First-principles data

When a molybdenum-on-vanadium substitution in Ca2BiVO6 [Cmc21] is calculated with r2SCAN with HSE06 band edges, the charge-state transition level (0/+) referenced to the VBM is 2.86 eV and the charge-state transition level (0/+) under the CBM is 1.34 eV.
When a vanadium-on-gallium substitution in ZnInGaO4 [R3m] is calculated with DD-RSH-CAM (remark: this method failed its lab check on such levels), the charge-state transition level (+/2+) referenced to the VBM is 1.52 eV and the charge-state transition level (+/2+) under the CBM is 2.94 eV.
We ran r2SCAN with HSE06 band edges on barium on the sodium site in NaBaP3O9 [P212121] and found that its charge-state transition level (-/+) referenced to the VBM is 5.24 eV and its charge-state transition level (-/+) under the CBM is 2.22 eV.
We ran HSE06 hybrid DFT on Bi vacancy in BiInSe3 [R3m] and found that its charge-state transition level (3-/+) referenced to the VBM is 0.48 eV and its charge-state transition level (3-/+) under the CBM is 0.74 eV.
We ran r2SCAN meta-GGA on N on O's site next to Sr on Zr's site in monoclinic ZrO2 [P21/c] and found that its charge-state transition level (2+/3+) referenced to the VBM is 0.60 eV and its charge-state transition level (3-/-) referenced to the VBM is 1.80 eV.
When a selenium-on-silicon substitution in melt-quenched amorphous SiN1.333 (mean over sites) is calculated with HSE06 hybrid DFT (remark: this method failed its lab check in oxides; a learned potential made the glass), the charge-state transition level (+/2+) referenced to the VBM is 0.66 eV and the charge-state transition level (+/2+) under the CBM is 3.55 eV.
When Sb on Ga's site in GaAlSb2 [I-42d] is calculated with DD-RSH-CAM, the charge-state transition level (2-/-) referenced to the VBM is 1.45 eV and the charge-state transition level (2-/-) under the CBM is 0.02 eV.
When a vanadium-on-palladium substitution in Na2PdO2 [Immm] is calculated with HSE06 hybrid DFT, the charge-state transition level (-/0) referenced to the VBM is 2.50 eV and the charge-state transition level (-/0) under the CBM is 0.61 eV.
We ran r2SCAN+rVV10 with HSE06 band edges on a titanium-on-molybdenum substitution in 2H-MoS2 and found that its charge-state transition level (2-/-) referenced to the VBM is 0.81 eV and its charge-state transition level (2-/-) under the CBM is 0.67 eV.
We ran HSE06 hybrid DFT on a molybdenum interstitial in rocksalt PbS and found that its charge-state transition level (3+/4+) referenced to the VBM is 0.36 eV, its charge-state transition level (3+/4+) under the CBM is 0.45 eV, its charge-state transition level (2+/3+) referenced to the VBM is 0.65 eV and its charge-state transition level (2+/3+) under the CBM is 0.15 eV.
We ran r2SCAN with HSE06 band edges on Nb on Hf's site in Hf2ON2 [P1] (site 1a at 0.0 0.51 0.5) (remark: further charges may be stable) and found that its charge-state transition level (0/+) referenced to the VBM is 2.75 eV and its charge-state transition level (0/+) under the CBM is 0.41 eV.
When interstitial O in Bi7Ta3O18 [P1] is calculated with r2SCAN with HSE06 band edges (remark: further charges may be stable), the charge-state transition level (2-/-) referenced to the VBM is 0.88 eV and the charge-state transition level (2-/-) under the CBM is 2.78 eV.
We ran r2SCAN+rVV10 with HSE06 band edges on In on S's site in SrIn2S4 [Fddd] (site 32h at 0.02 -0.0 0.66) and found that its charge-state transition level (2+/3+) referenced to the VBM is 1.04 eV, its charge-state transition level (2+/3+) under the CBM is 2.18 eV and its charge-state transition level (+/2+) referenced to the VBM is 1.08 eV.
When Zn vacancy in stannite CuZn2InS4 [I-42m] is calculated with HSE06 hybrid DFT (remark: further charges may be stable), the charge-state transition level (2-/-) referenced to the VBM is 0.70 eV and the charge-state transition level (2-/-) under the CBM is 1.34 eV.
We ran DD-RSH-CAM on a tungsten-on-tantalum substitution in TlTaS3 [Pnma] and found that its charge-state transition level (0/+) referenced to the VBM is 0.61 eV, its charge-state transition level (0/+) under the CBM is 0.55 eV, its charge-state transition level (-/0) referenced to the VBM is 1.03 eV and its charge-state transition level (-/0) under the CBM is 0.12 eV.
We ran r2SCAN with HSE06 band edges on Li on Nb's site in Li4TaNb3O12 [R3] (site 3a at 0 0 0.11) (remark: further charges may be stable) and found that its charge-state transition level (+/2+) referenced to the VBM is 0.07 eV and its charge-state transition level (+/2+) under the CBM is 4.97 eV.
When a chromium-on-scandium substitution in YSc5N6 [C2/m] (site 4h at 0 0.17 0.5) is calculated with r2SCAN with HSE06 band edges, the charge-state transition level (2+/3+) referenced to the VBM is 0.08 eV, the charge-state transition level (+/2+) referenced to the VBM is 0.14 eV and the charge-state transition level (0/+) referenced to the VBM is 0.16 eV.
When Bi on Al's site in Bi2Al4O9 [Pbam] (site 4e at 0 0 0.26) is calculated with r2SCAN with HSE06 band edges (remark: further charges may be stable), the charge-state transition level (0/2+) referenced to the VBM is 2.02 eV, the charge-state transition level (0/2+) under the CBM is 2.07 eV and the charge-state transition level (2-/-) under the CBM is 0.16 eV.
When an arsenic monovacancy in Na8GeAs4 [Fd-3m] is calculated with DD-RSH-CAM, the charge-state transition level (2+/3+) referenced to the VBM is 0.09 eV, the charge-state transition level (2+/3+) under the CBM is 0.95 eV, the charge-state transition level (+/2+) referenced to the VBM is 0.37 eV and the charge-state transition level (+/2+) under the CBM is 0.67 eV.
We ran HSE06 hybrid DFT on Sb vacancy in half-Heusler ScPtSb [F-43m] (remark: further charges may be stable) and found that its charge-state transition level (-/0) referenced to the VBM is 0.36 eV, its charge-state transition level (-/0) under the CBM is 0.58 eV, its charge-state transition level (2-/-) referenced to the VBM is 0.49 eV and its charge-state transition level (2-/-) under the CBM is 0.45 eV.
We ran HSE06 hybrid DFT on arsenic on the indium site in In4As3P [P-43m] (remark: further charges may be stable) and found that its charge-state transition level (+/2+) referenced to the VBM is 0.42 eV and its charge-state transition level (+/2+) under the CBM is 0.24 eV.
When N on O's site in Ba2InTaO6 [Fm-3m] is calculated with r2SCAN with HSE06 band edges (remark: further charges may be stable), the charge-state transition level (2+/3+) referenced to the VBM is 0.81 eV, the charge-state transition level (0/2+) referenced to the VBM is 1.49 eV and the charge-state transition level (0/2+) under the CBM is 4.39 eV.
We ran r2SCAN with HSE06 band edges on a nitrogen-on-sulfur substitution in Nd2Ti2O5S2 [I4/mmm] (remark: further charges may be stable; 4f levels left out) and found that its charge-state transition level (-/0) referenced to the VBM is 0.16 eV.
We ran DD-RSH-CAM on a potassium monovacancy in K2ZrSi3O9 [P63/m] (remark: further charges may be stable) and found that its charge-state transition level (0/+) referenced to the VBM is 2.21 eV and its charge-state transition level (0/+) under the CBM is 6.91 eV.